{"compound": "the gas-phase protolysis WOCl4 + PH3 → WO(PH2)Cl3 + HCl", "method": "ωB97M-V//ωB97X-D3(BJ)", "remark": "this method missed its lab check on activation energies", "enthalpy of activation at 298 K (singlet pathway, from separated reactants) [kJ/mol]": 71.3}
{"compound": "gas-phase proton-transfer reaction NbClF4 + HCl → NbCl2F3 + HF", "method": "r2SCAN-D4//ωB97X-D3(BJ)", "remark": "the same calculation in ωB97M-V missed its lab check on activation energies; the saddle lies below the separated products", "enthalpy of activation at 298 K (singlet pathway, from separated reactants) [kJ/mol]": 13.2}